GaAs in F-43m, No. 216, fluorine interstitial at the Ga-core 90-degree Shockley partial, Burgers vector 1/6⟨112⟩, line along ⟨110⟩, glide plane (111), core structure: glide set, with the double-period reconstruction, one defect per 16.0 Å of line
functional: r²SCAN
remark: this method missed its lab check in Si; includes the potential of a charged line, which depends on the cell
defect–dislocation binding energy at midgap EF, q = +1 at the core and q = -1 in the bulk, positive for attraction: 1.60 eV

Si in Fd-3m, interstitial Pd at the Lomer edge dislocation, Burgers vector 1/2⟨110⟩, line along ⟨110⟩, glide plane (001), core structure: 5/7 ring, one defect per 15.4 Å of line
functional: HSE06 on r2SCAN geometries
remark: the same calculation in r2SCAN missed its lab check; the crystal between the cell's cores is strongly sheared
dislocation binding energy of the defect with charge 0, positive if attractive: 0.92 eV

SiC in P6_3mc, No. 186, V_C at the Si core of the vacancy-type Frank partial, 4H polytype, b = 1/4[0001], ξ along ⟨11-20⟩, faulted (0001) plane, lowest-energy core among those searched, 12.3 Å line length per defect
functional: HSE06 on r2SCAN geometries
remark: the same calculation in r2SCAN missed its lab check in Si; may include the metastable core's own relaxation
defect–dislocation binding energy at midgap EF, q = 0 at the core and q = +2 in the bulk, positive for attraction: 2.73 eV
dislocation binding energy of the defect with charge +2, positive if attractive: 1.80 eV
dislocation binding energy of the defect with charge +1, positive if attractive: 2.47 eV
dislocation binding energy of the defect with charge 0, positive if attractive: 2.94 eV